Q: What does r²SCAN+rVV10 give for antipolar o-Hf0.5Zr0.5O2 (Pbca) with Ge substituted at 6.25% of the cation sites (clamped to the polar phase's (111) plane at +2% biaxial strain, in its own lowest orientation, one quasi-random Hf15Zr15Ge2O64 cell)?
A: The mean Ge charge state from Bader partitioning, positive for electron loss is 2.47 e, the mean Hf charge state from Bader partitioning, positive for electron loss is 2.73 e, the mean Zr charge state from Bader partitioning, positive for electron loss is 2.69 e and the mean O charge state from Bader partitioning, positive for electron loss is -1.35 e.

Q: What does r²SCAN+rVV10 give for antipolar o-ZrO2 (Pbca) with Ge substituted at 6.25% of the cation sites (clamped to the polar phase's (111) plane at +1% biaxial strain, in its own lowest orientation, one quasi-random Zr30Ge2O64 cell)?
A: The mean Ge charge state from Bader partitioning, positive for electron loss is 2.48 e, the mean Zr charge state from Bader partitioning, positive for electron loss is 2.69 e and the mean O charge state from Bader partitioning, positive for electron loss is -1.34 e.